Calculated properties

Compound & Space group & Functional & Result \\
\hline
ScHfRuCu & F-43m & MACE-MPA-0 (machine-learned potential) & shear modulus (Hill average) 49.61 GPa; Young's modulus (Hill average) 132.3 GPa; elastic constant C11 196.5 GPa; elastic constant C12 100.9 GPa; elastic constant C44 50.87 GPa; Poisson's ratio (Hill average) 0.334 \\
In₂Li₂S₃Se & C2, #5 & PET-MAD-S 1.6 (machine-learned potential) & shear modulus (Hill average) 17.40 GPa; Young's modulus (Hill average) 45.42 GPa; Poisson's ratio (Hill average) 0.305; longitudinal speed of sound in a polycrystal 4.108 km/s; transverse speed of sound in a polycrystal 2.175 km/s; elastic Debye temperature 252.2 K \\
Al₄Ni₅Si & P4/mmm, #123 & SevenNet-0 (machine-learned potential) & shear modulus (Hill average) 33.00 GPa; Young's modulus (Hill average) 93.35 GPa; elastic constant C11 201.1 GPa; elastic constant C12 182.2 GPa; elastic constant C13 172.5 GPa; elastic constant C33 185.8 GPa \\
BiGa₂Co₄Nb₄Sb & I4̄, #82 & PET-OMat-S (machine-learned potential) & shear modulus (Hill average) 72.17 GPa; Young's modulus (Hill average) 186.0 GPa; highest zone-centre vibration of the computed cell 271.4 cm⁻¹; energy of mixing from Nb2Co2GaSb and Nb2Co2GaBi in the I-42d structure 2.416 meV/atom; Poisson's ratio (Hill average) 0.289; longitudinal speed of sound in a polycrystal 5.271 km/s \\
Cr3Si-type SnMo₃ & - & PET-OMAD-S (machine-learned potential) & shear modulus (Hill average) 113.3 GPa; Young's modulus (Hill average) 290.8 GPa; elastic constant C11 430.5 GPa; elastic constant C12 120.2 GPa; elastic constant C44 91.58 GPa; Poisson's ratio (Hill average) 0.283 \\
BeK₂Rb₂AsP & R3m, #160 & PBE0 & shear modulus (Hill average) 6.21 GPa; Young's modulus (Hill average) 16.59 GPa; highest zone-centre vibration of the computed cell 834.9 cm⁻¹; energy of mixing from Rb2K2BeAs2 and Rb2K2BeP2 in the R-3m structure 0.439 meV/atom; Poisson's ratio (Hill average) 0.335; longitudinal speed of sound in a polycrystal 3.215 km/s \\
CdZr₄SiC₂ & P6̄m2, #187 & SevenNet-0 (machine-learned potential) & shear modulus (Hill average) 45.96 GPa; Young's modulus (Hill average) 123.4 GPa; elastic constant C11 192.8 GPa; elastic constant C12 98.26 GPa; elastic constant C13 103.1 GPa; elastic constant C33 178.5 GPa \\
CdSiN₂ & I4̄2d, #122 & PBEsol & shear modulus (Hill average) 91.06 GPa; Young's modulus (Hill average) 235.3 GPa; elastic constant C11 294.1 GPa; elastic constant C12 129.9 GPa; elastic constant C13 156.5 GPa \\